Simulation summary

Calculations on ScNi2 (111) [Fd-3m] deposited on WSi2 (101) [I4/mmm] with r2SCAN+rVV10 yield a work of interfacial separation of 4.21 J m-2, a smallest cross-interface atomic separation of 2.11 Å and a contact potential difference Φ(ScNi2) − Φ(WSi2) of -0.403 eV.
With r2SCAN+rVV10, we obtain for CdZnTe2 (100) [P-4m2] [zincblende (110)] deposited on CaSnO3 (100) [Pnma] a work of interfacial separation of 0.601 J m-2, a smallest cross-interface atomic separation of 1.87 Å and an interface dipole barrier of -0.368 eV.
With r2SCAN+rVV10 with HSE06 band edges, we obtain for Fm-3m Al(111) on R-3m CdCl2(0001) (remark: this method failed a lab check: a barrier's change between two metals on one substrate) a φ_Bn of 0.193 eV and a φ_Bp of 4.67 eV.
With r2SCAN, we obtain for the HfO2/IrSi3 interface (remark: a learned potential made the glass; this method failed a lab check: effective work function on HfO₂) a metal gate effective work function of 3.76 eV.
Calculations on As2O8Sr3 (#166) with r2SCAN yield an E_form of -2.52 eV per atom. Experimentally, As2O8Sr3 (R-3m) has a formation enthalpy of -800.7 kcal/mol (single crystal, 298 K).
With r2SCAN+rVV10, we obtain for Cu (111)/InTaO4 (010) an interfacial spacing d of 1.87 Å.
With HSE06 with spin–orbit coupling, we obtain for the junction between InGaAs (In fraction 0.625) and In0.125Al0.75Ga0.125As0.875P0.125 grown on InP(001) an electron barrier from In0.625Ga0.375As into In0.125Al0.75Ga0.125As0.875P0.125 of 0.782 eV, a hole barrier from In0.625Ga0.375As into In0.125Al0.75Ga0.125As0.875P0.125 of 0.298 eV, a calculated band gap E_g of In0.625Ga0.375As of 0.536 eV and a calculated band gap E_g of In0.125Al0.75Ga0.125As0.875P0.125 of 1.62 eV.
Calculations on K2SnCl6 (110) [Fm-3m] on a PbS (110) [Fm-3m] substrate with r2SCAN+rVV10 with HSE06 band edges yield a hole barrier from K2SnCl6 into PbS of -3.70 eV and an electron barrier from PbS into K2SnCl6 of -0.449 eV.